Computed values

HfTi3O8 (space group No. 2), (10-2) face, HfTiO6-terminated, with 2 Ti beneath, from the bulk band edges by r²SCAN => E_vac − E_VBM 6.9 eV